A-type La2O3, substitutional Pb on the La site (PbLa), optimal growth conditions for doping, Pb at -1.48 eV and La at -7.53 eV on a chemical-potential scale where the pure elements are 0 by r²SCAN with HSE06 band edges (remark: not checked against measurements) => defect formation energy ΔHD,q (q = +1, EF = EV) -0.79 eV, defect formation energy ΔHD,q (q = 0, EF = EV) 1.14 eV, defect formation energy ΔHD,q (q = -1, EF = EV) 2.70 eV, midgap formation energy 0.06 eV
zinc-blende GeSi (space group F-43m), Ba on Ge's site, in the growth that favours it most, with chemical potentials relative to the elements of -1.87 eV for Ba and 0 eV for Ge by r²SCAN with HSE06 band edges (remark: not converged with the cell's size; not checked against measurements) => defect formation energy ΔHD,q (q = 0, EF = EV) 5.28 eV, defect formation energy ΔHD,q (q = -1, EF = EV) 5.82 eV, defect formation energy ΔHD,q (q = -2, EF = EV) 6.67 eV, midgap formation energy 5.28 eV
c-Si, substitutional Sb (SbSi), optimal growth conditions for doping, Sb at 0 eV and Si at 0 eV on a chemical-potential scale where the pure elements are 0 by r²SCAN with HSE06 band edges + a hydrogenic model with r²SCAN's band mass (remark: not checked against measurements) => defect formation energy ΔHD,q (q = 0, EF = EV) 1.22 eV
monoclinic Ga2O3, substitutional Mo on the Ga site (MoGa), at the 4i position with 4 O nearest neighbours, average bond length 1.85 Å, under the growth conditions giving the lowest formation energy, Δμ(Mo) = -0.08 eV, Δμ(Ga) = -0.52 eV vs. the elemental references by r²SCAN with HSE06 band edges (remark: an unsure finite-size correction; not checked against measurements) => defect formation energy ΔHD,q (q = +3, EF = EV) -5.95 eV
c-BN, Zn interstitial (Zn_i), best-case growth conditions for incorporation, μ_Zn = 0 eV with the elemental standard state as zero by r²SCAN with HSE06 band edges (remark: a lower state may be missing; the guest may have taken a host atom's site; not converged with the cell's size; not checked against measurements) => defect formation energy ΔHD,q (q = -1, EF = EV) 19.38 eV, defect formation energy ΔHD,q (q = -2, EF = EV) 24.53 eV
tellurantimony (Sb2Te3), substitutional Na on the Sb site (NaSb), optimal growth conditions for doping, Na at -1.77 eV and Sb at -0.28 eV on a chemical-potential scale where the pure elements are 0 by r²SCAN+rVV10 with HSE06 band edges + a hydrogenic model with r²SCAN's band mass (remark: an unsure finite-size correction; not checked against measurements) => defect formation energy ΔHD,q (q = 0, EF = EV) 0.19 eV, defect formation energy ΔHD,q (q = -1, EF = EV) 0.19 eV
zinc blende BP (space group F-43m), substitutional Ti on the B site (TiB), optimal growth conditions for doping, Ti at -2.24 eV and B at -0.56 eV on a chemical-potential scale where the pure elements are 0 by r²SCAN with HSE06 band edges + a polaron self-interaction correction (remark: not converged with the cell's size; not checked against measurements) => defect formation energy ΔHD,q (q = 0, EF = EV) 5.70 eV
cubic SrTiO3, substitutional Fe on the Sr site (FeSr), optimal growth conditions for doping, Fe at 0 eV and Sr at -4.37 eV on a chemical-potential scale where the pure elements are 0 by r²SCAN with HSE06 band edges (remark: not checked against measurements) => defect formation energy ΔHD,q (q = +2, EF = EV) -2.17 eV, defect formation energy ΔHD,q (q = +1, EF = EV) -0.94 eV, defect formation energy ΔHD,q (q = 0, EF = EV) 1.33 eV, defect formation energy ΔHD,q (q = -1, EF = EV) 4.48 eV, midgap formation energy 0.73 eV
ScAl7N8 (space group Cm), substitutional Fe on the Al site (FeAl), ordered alloy, Wyckoff position 2a, coordinated by 4 N at an average distance of 1.91 Å, chemical potentials referenced to the elemental phases by HSE06 hybrid DFT (remark: a hybrid suits this metal reservoir poorly; not checked against measurements) => defect formation energy ΔHD,q (q = -2, EF = EV) 11.29 eV
4H-SiC (space group P63mc), Mg on C's site, on the 2a site with 4 Si neighbours at a mean 1.89 Å, in the growth that favours it most, with chemical potentials relative to the elements of -0.31 eV for Mg and -0.59 eV for C by r²SCAN with HSE06 band edges (remark: not checked against measurements) => defect formation energy ΔHD,q (q = +2, EF = EV) 5.09 eV, defect formation energy ΔHD,q (q = +1, EF = EV) 7.10 eV, defect formation energy ΔHD,q (q = 0, EF = EV) 8.96 eV, defect formation energy ΔHD,q (q = -1, EF = EV) 12.32 eV, defect formation energy ΔHD,q (q = -2, EF = EV) 15.63 eV, midgap formation energy 8.23 eV
In4AsP3 (space group P-43m), substitutional B on the P site (BP), alloy with ordered site occupancies, growth conditions best suited to forming the defect, μ_B − μ_B(elemental) = -0.28 eV, μ_P − μ_P(elemental) = -0.7 eV by r²SCAN+rVV10 with HSE06 band edges (remark: not checked against measurements) => defect formation energy ΔHD,q (q = +2, EF = EV) 4.05 eV, defect formation energy ΔHD,q (q = -1, EF = EV) 3.58 eV, defect formation energy ΔHD,q (q = -2, EF = EV) 4.17 eV, midgap formation energy 3.01 eV
α-Al2O3 (space group R-3c), substitutional P on the O site (PO), chemical potentials referenced to the elemental phases by HSE06 hybrid DFT (remark: not checked against measurements) => defect formation energy ΔHD,q (q = 0, EF = EV) 10.86 eV, defect formation energy ΔHD,q (q = -1, EF = EV) 15.24 eV
1T-HfS2 (space group P-3m1), H interstitial (H_i), best-case growth conditions for incorporation, μ_H = -0.71 eV with the elemental standard state as zero by r²SCAN+rVV10 with HSE06 band edges (remark: not checked against measurements) => defect formation energy ΔHD,q (q = +1, EF = EV) 0.05 eV, defect formation energy ΔHD,q (q = -1, EF = EV) 3.25 eV, midgap formation energy 0.98 eV
2H-MoS2 (space group P63/mmc), substitutional W on the Mo site (WMo), optimal growth conditions for doping, W at 0 eV and Mo at -0.23 eV on a chemical-potential scale where the pure elements are 0 by r²SCAN+rVV10 with HSE06 band edges (remark: not checked against measurements) => defect formation energy ΔHD,q (q = 0, EF = EV) -0.03 eV, midgap formation energy -0.03 eV
monoclinic HfO2 (space group P21/c), interstitial N, in the growth that favours it most, with chemical potentials relative to the elements of -1.03 eV for N by r²SCAN with HSE06 band edges (remark: a lower state may be missing; the guest may have taken a host atom's site; not checked against measurements) => defect formation energy ΔHD,q (q = -3, EF = EV) 15.08 eV
cubic Y2O3 (space group Ia-3), substitutional As on the O site (AsO), optimal growth conditions for doping, As at 0 eV and O at -4.04 eV on a chemical-potential scale where the pure elements are 0 by r²SCAN with HSE06 band edges (remark: not checked against measurements) => defect formation energy ΔHD,q (q = +2, EF = EV) -1.41 eV, defect formation energy ΔHD,q (q = +1, EF = EV) 0.45 eV, defect formation energy ΔHD,q (q = 0, EF = EV) 3.87 eV, defect formation energy ΔHD,q (q = -1, EF = EV) 7.26 eV, midgap formation energy 3.28 eV
YAG (Y3Al5O12) (space group Ia-3d), S on O's site, in the growth that favours it most, with chemical potentials relative to the elements of 0 eV for S and -2.56 eV for O by r²SCAN with HSE06 band edges (remark: the defect may not keep this charge in a larger cell; not checked against measurements) => defect formation energy ΔHD,q (q = -1, EF = EV) 9.21 eV
ferroelectric LiNbO3 (space group R3c), substitutional W on the Nb site (WNb), optimal growth conditions for doping, W at 0 eV and Nb at -2.36 eV on a chemical-potential scale where the pure elements are 0 by r²SCAN with HSE06 band edges (remark: the defect may not keep this charge in a larger cell; not checked against measurements) => defect formation energy ΔHD,q (q = -2, EF = EV) 10.09 eV
In3AlAs4 (space group P-43m), substitutional Zn on the In site (ZnIn), alloy with ordered site occupancies, growth conditions best suited to forming the defect, μ_Zn − μ_Zn(elemental) = -0.2 eV, μ_In − μ_In(elemental) = -0.52 eV by r²SCAN+rVV10 with HSE06 band edges + a hydrogenic model with r²SCAN's band mass (remark: not checked against measurements) => defect formation energy ΔHD,q (q = 0, EF = EV) 0.70 eV
tetragonal BaTiO3 (space group P4mm), Zr on Ti's site, in the growth that favours it most, with chemical potentials relative to the elements of -1.24 eV for Zr and -0.29 eV for Ti by r²SCAN with HSE06 band edges (remark: the perfect host is probably unstable at 0 K; not checked against measurements) => defect formation energy ΔHD,q (q = 0, EF = EV) 0.16 eV, midgap formation energy 0.16 eV
α-SnO, substitutional As on the Sn site (AsSn), optimal growth conditions for doping, As at -0.2 eV and Sn at 0 eV on a chemical-potential scale where the pure elements are 0 by r²SCAN+rVV10 with HSE06 band edges (remark: an unsure finite-size correction; not checked against measurements) => defect formation energy ΔHD,q (q = +1, EF = EV) 1.82 eV, midgap formation energy 1.96 eV
α-quartz GeO2 (space group P3121), substitutional Y on the Ge site (YGe), optimal growth conditions for doping, Y at -8.78 eV and Ge at -3.08 eV on a chemical-potential scale where the pure elements are 0 by r²SCAN with HSE06 band edges (remark: not converged with the cell's size; not checked against measurements) => defect formation energy ΔHD,q (q = +3, EF = EV) -0.56 eV, defect formation energy ΔHD,q (q = +2, EF = EV) 1.71 eV, defect formation energy ΔHD,q (q = +1, EF = EV) 2.28 eV, defect formation energy ΔHD,q (q = -1, EF = EV) 6.17 eV, midgap formation energy 3.43 eV
ceria (cerium dioxide), germanium atom occupying a cerium lattice site, optimal growth conditions for doping, Ge at -3.25 eV and Ce at -8.97 eV on a chemical-potential scale where the pure elements are 0 by r²SCAN with HSE06 band edges (remark: not checked against measurements) => defect formation energy ΔHD,q (q = +4, EF = EV) -1.93 eV, defect formation energy ΔHD,q (q = +3, EF = EV) -1.35 eV, defect formation energy ΔHD,q (q = +2, EF = EV) -0.51 eV, defect formation energy ΔHD,q (q = +1, EF = EV) 1.25 eV, defect formation energy ΔHD,q (q = 0, EF = EV) 1.95 eV, midgap formation energy 1.95 eV
cassiterite (SnO2), substitutional Sb on the Sn site (SbSn), optimal growth conditions for doping, Sb at -0.57 eV and Sn at -1.69 eV on a chemical-potential scale where the pure elements are 0 by r²SCAN with HSE06 band edges + a hydrogenic model with r²SCAN's band mass (remark: not checked against measurements) => defect formation energy ΔHD,q (q = 0, EF = EV) 0.04 eV